DFT results

Compound & Symmetry & Theory & Result \\
\hline
HfNiBi & #51 & r2SCAN & density 11.01 g/cm3; energy above the lowest-energy combination of other phases -55 meV/atom; E_coh 4.83 eV/atom; DOS at E_F 0.50 per eV per atom \\
chalcopyrite CaGeN2 & - & r2SCAN & density 4.45 g/cm3; energy above the lowest-energy combination of other phases 7 meV/atom; E_coh 4.68 eV/atom \\